- stack of two identically oriented SnS2 monolayers arranged as AbC AbC, stacking order: bottom → top, anions: uppercase: rev-vdW-DF2 (remark: not checked against measurements) interlayer shear mode of rigid layers 21.4 1/cm, rigid-layer breathing mode frequency 31.9 1/cm
- antiparallel bilayer of GaS in AbbA CbbC stacking, stacking order: bottom → top, anions: uppercase: optB86b-vdW (remark: not checked against measurements) interlayer shear mode of rigid layers 16.5 1/cm, rigid-layer breathing mode frequency 29.3 1/cm
- a bilayer of WSSe (S-W-Se from the bottom) on WSSe (Se-W-S from the bottom) in AbA CbC stacking, sites lettered from the bottom, anions in capitals: rev-vdW-DF2 (remark: not checked against measurements) interlayer shear mode of rigid layers 13.8 1/cm, rigid-layer breathing mode frequency 25.7 1/cm
- a bilayer of α-In2Se3-type Ga2Se3 (fourfold side down) on α-In2Se3-type Ga2Se3 (fourfold side up) in AcBbA CbBaC stacking, sites lettered from the bottom, anions in capitals: rev-vdW-DF2 (remark: not checked against measurements) interlayer shear mode of rigid layers 13.2 1/cm, rigid-layer breathing mode frequency 21.9 1/cm